Formula; Space group; Functional; Mobility with 10¹⁹ holes per cm³ at 600 K by AMSET [cm²/(V s)]
chalcopyrite zinc germanium phosphide; I-42d; AMSET without the carriers' screening of phonons (r²SCAN's bands fitted to HSE06's, with spin-orbit coupling); 70